Simulation summary

| Crystal | System | Functional | Remark | min. Ti-N bond distance [Å] | Distance from Ti to its farthest bonded N neighbor [Å] | r(Ti_surf–Cl_ads) [Å] |
|---|---|---|---|---|---|---|
| bare, unpassivated (100) TiN | surface Ti atom (bonded to 5 N, and to Cl of the adsorbate; 0.1 Å below the adsorbate-free surface's top heavy atom) beside the adsorbed product of the step AlMe2Cl → AlMeCl* + Me*, coverage 0.86 × 10¹⁴ cm⁻² | r2SCAN+rVV10 | the program warned about the relaxation's electronic state; the product may have lower forms | 2.05 | 2.20 | 2.66 |